Calculations on the PbSSeSn(010) surface (Cm, no. 8) (8.5 Å thin film) with DFT-r2SCAN yield a calculated lowest direct bandgap of 1.366 eV.